[r2SCAN] Y6MgCo2 (space group Immm, orthorhombic): max. atomic-sphere spin moment m_s = 1.13 Bohr magnetons
[r2SCAN] LaPtZnGe2 (space group P4/nmm, tetragonal): average interband dielectric loss factor ε″ over the 800–2500 nm band = 26
[r2SCAN] WNi3Pd2 (space group Cmmm): g(E_F) = 0.55 per eV per atom
[r2SCAN+rVV10] C14H9Fe2O7PS2 (space group P-1): V_zz at the P nucleus = -1.64 ×10²¹ V/m², P quadrupolar asymmetry parameter η_Q = 0.25
[r2SCAN+rVV10] Cu3NbTe3Se (space group R3m, rhombohedral): calculated smallest direct gap = 1.57 eV, calculated band gap with SOC = 0.98 eV
[r2SCAN] SrRhSb (space group Pnma, orthorhombic): V_zz at the Sb nucleus = 7.00 ×10²¹ V/m², Sb quadrupolar asymmetry parameter η_Q = 0.20, abs(C_Q) for Sb = 91.9 MHz, highest-frequency Sb NQR line = 27.4 MHz
[r2SCAN] MgNi2Pd8 (space group P-1, triclinic): mean net atomic charge of Mg from Bader analysis = 1.61 e, mean net atomic charge of Ni from Bader analysis = 0.36 e, mean net atomic charge of Pd from Bader analysis = -0.29 e
[r2SCAN] Ba2AgTeO6 (space group I4/m): in-plane (ab) electron effective mass = 2.7 m_e, effective mass of electrons along the crystallographic c axis = 6.1 m_e
[r2SCAN] LaYCo2 (space group Pmc21, orthorhombic): N_5d(E_F) of La in states/(eV·La atom) = 0.46, N_4f(E_F) of La in states/(eV·La atom) = 0.034, N_4d(E_F) of Y in states/(eV·Y atom) = 0.39, N_3d(E_F) of Co in states/(eV·Co atom) = 0.30
[r2SCAN+U] MgNiAl4O8 (space group R3m, rhombohedral): effective hole mass parallel to the ab plane = 7.3 m_e, hole effective mass along the c axis = 31 m_e
[r2SCAN] Ru2Be3 (space group P4/mbm, tetragonal): formation enthalpy = -0.42 eV per atom
[r2SCAN] Ag3Bi4S8 (space group C2/m): plasma energy = 2.19 eV, √⟨v_F²⟩ = 3.77 ×10⁵ m/s, ρ_0 × λ = 40.2 ×10⁻¹⁶ Ω m², ω_p,min = 1.91 eV, largest principal value of ω_p = 2.40 eV, figure of merit ρλ along the optimal transport axis = 35.0 ×10⁻¹⁶ Ω m²